DFT results

r²SCAN predicts that PtSnSe (Pca21) has an electrons per atom (filled shells, Pt 5d) of 8.8, a band centre from the valence band top (filled shells, Pt 5d) of -3.39 eV, an electrons per atom (filled shells, Sn 5s) of 1.5, a band centre from the valence band top (filled shells, Sn 5s) of -7.18 eV, an electrons per atom (filled shells, Sn 5p) of 2.3 and a band centre from the valence band top (filled shells, Sn 5p) of -3.37 eV.

r2SCAN+rVV10 predicts that RbKFe2Se4 (C2, monoclinic) has an electrons per atom (filled shells, Rb 4p) of 6.0, a band centre from the valence band top (filled shells, Rb 4p) of -10.79 eV, an electrons per atom (filled shells, K 3p) of 6.0, a band centre from the valence band top (filled shells, K 3p) of -13.92 eV, an electrons per atom (filled shells, Fe 3d) of 6.3 and a band centre from the valence band top (filled shells, Fe 3d) of -3.68 eV.

r²SCAN gives Y2Fe2Al (Immm, orthorhombic) an electrons per atom (filled shells, Y 4d) of 2.2, a band centre from the Fermi level (filled shells, Y 4d) of -1.86 eV, an electrons per atom (filled shells, Fe 3d) of 6.8, a band centre from the Fermi level (filled shells, Fe 3d) of -2.31 eV, an electrons per atom (filled shells, Al 3p) of 2.5 and a band centre from the Fermi level (filled shells, Al 3p) of -2.46 eV.

r2SCAN+U+rVV10 gives Rb2CoI4 (P21/m, monoclinic) an electrons per atom (filled shells, Rb 4p) of 6.0, a band centre from the valence band top (filled shells, Rb 4p) of -9.97 eV, an electrons per atom (filled shells, Co 3d) of 7.4, a band centre from the valence band top (filled shells, Co 3d) of -3.51 eV, an electrons per atom (filled shells, I 5p) of 5.6 and a band centre from the valence band top (filled shells, I 5p) of -1.18 eV.

r²SCAN gives Mg3TcN4 (Pmn21, orthorhombic) an electrons per atom (filled shells, Tc 4d) of 4.7, a band centre from the Fermi level (filled shells, Tc 4d) of -5.90 eV, an electrons per atom (filled shells, N 2p) of 4.5 and a band centre from the Fermi level (filled shells, N 2p) of -4.41 eV.

r²SCAN predicts that YP3O9 (Cc, monoclinic) has an electrons per atom (filled shells, Y 4d) of 1.1, a band centre from the valence band top (filled shells, Y 4d) of -3.29 eV, an electrons per atom (filled shells, P 3p) of 1.1, a band centre from the valence band top (filled shells, P 3p) of -5.57 eV, an electrons per atom (filled shells, O 2p) of 5.0 and a band centre from the valence band top (filled shells, O 2p) of -2.67 eV.

r²SCAN gives HfTiMnRh (F-43m, cubic) an electrons per atom (filled shells, Rh 4d) of 8.2 and a band centre from the Fermi level (filled shells, Rh 4d) of -3.90 eV.

r²SCAN predicts that Sc5Mg2Rh2Ag (P4/mbm, tetragonal) has an electrons per atom (filled shells, Sc 3d) of 1.9, a band centre from the Fermi level (filled shells, Sc 3d) of -1.70 eV, an electrons per atom (filled shells, Rh 4d) of 8.5, a band centre from the Fermi level (filled shells, Rh 4d) of -2.88 eV, an electrons per atom (filled shells, Ag 4d) of 9.7 and a band centre from the Fermi level (filled shells, Ag 4d) of -5.44 eV.